Simulation summary

Calculations on a (100)-oriented film of intermetallic CaPd₂Sn (thickness t ≈ 8 Å (ordered-cell indices)) with HISS yield an electron work function of 3.49 eV.